Calculated properties

* unfunctionalized Cu₂O(111), ordered monolayer of the carboxylic acid C3H6O2 (R-COOH → RCOO* + H*, R = ethyl, H* on a surface anion), 4.84 molecules per square nanometre, with 3 in the computational cell: optB88-vdW on rev-vdW-DF2 geometries (remark: not checked against measurements; a non-stoichiometric surface may be more stable; not every molecule is bonded to the surface; protons moved, so the layer isn't quite the equation's product; includes a rearrangement of the surface) reaction energy per molecule (from the uncoated surface and the gas, negative if favourable) -1.59 eV
* bare anatase TiO2(101), ordered monolayer of the carboxylic acid C13H10O2 (R-COOH → RCOO* + H*, R = biphenyl-4-yl, H* on a surface anion), 3.45 molecules per nm², 2 per cell: optB88-vdW on rev-vdW-DF2 geometries (remark: not checked against measurements; protons moved, so the layer isn't quite the equation's product) reaction energy per molecule (from the uncoated surface and the gas, negative if favourable) -2.24 eV
* bare W(110) surface, ordered monolayer of the thiol C7H8S (R-SH → RS* + ½ H2, R = benzyl), 4.04 molecules per square nanometre, with 2 in the computational cell: optB88-vdW on rev-vdW-DF2 geometries (remark: not checked against measurements) reaction energy per molecule (from the uncoated surface and the gas, negative if favourable) -2.89 eV
* bare monoclinic WO3(001), ordered monolayer of the alcohol C8H18O (R-OH → RO* + H*, R = octyl, H* on a surface anion), 3.69 molecules per nm², 2 per cell: r2SCAN+rVV10 on rev-vdW-DF2 geometries (remark: not checked against measurements; protons moved, so the layer isn't quite the equation's product) reaction energy per molecule (from the uncoated surface and the gas, negative if favourable) -1.89 eV